- KNaZr₂O₆ [Cm]: r²SCAN (remark: doubtful: the cell and its end members may not have kept one structure) mixing energy relative to KZrO₃ and NaZrO₃ in the C2/m structure 6.531 meV/atom